DFT results

r2SCAN+U predicts that the (111) facet of Ca6CdMnO8 in P4/mmm has an E_surf of 1.71 J m⁻².
Experimentally, CdIn2Se2S2 (phase not stated) has a band gap of 1.95 eV (298 K). DD-r2SCANH with spin-orbit coupling predicts that CdIn2Se2S2 in P-42m has a calculated E_gap of 2.21 eV.